Computed values

Within GGA-PBEsol, hcp Y in P63/mmc is found to have a density of states within about 0.2 eV of the Fermi level of 1.992 states/eV per atom and a mean Fermi velocity of 2.690 10⁵ m/s.

Within PET-OMAD-S (machine-learned potential), MgLa$_{2}$Ni$_{2}$ in P4/mbm, No. 127 (-1% biaxial strain in the (001) plane) is found to have an energy relative to the unstrained cell of 1.567 meV/atom and a mean in-plane stress, positive in tension of -1.173 GPa.

Within r²SCAN, RbZnMnF$_{6}$ in Imma, No. 74 is found to have a magnetic moment of 0.00 μB/atom.

Cd$_{6}$S$_{3}$SeTe$_{2}$ in Pmm2, No. 25 was studied in MACE-MPA-0 (machine-learned potential), where its formation energy equals -0.57 eV/atom.